r2SCAN+rVV10 run on magnesium telluride (10-10) [P63mc] on top of lanthanum oxyorthosilicate (100) [P21/c] finished: work of separation = 1.14 J/m², shortest distance across = 1.95 Å, interface dipole = 2.92 eV
r2SCAN+rVV10 run on Pd2B(010) [Pnnm] on top of yttrium fluoride (111) [Pnma] finished: shortest distance across = 2.28 Å, interface dipole = 0.305 eV
HSE06 + spin-orbit coupling run on AlAs0.75Sb0.25/aluminum arsenide heterojunction on a (110) AlAs0.875Sb0.125 substrate finished: electron barrier from the first layer into the second = 0.0387 eV, hole barrier from the first layer into the second = 0.416 eV, computed first layer's gap = 1.49 eV, computed second layer's gap = 1.95 eV
r2SCAN+rVV10 run on ditantalum silicide (101) [I4/mcm] on top of calcium stannate (01-12) [R-3] (remark: this method failed a lab check: work of separation) finished: work of separation = 2.23 J/m²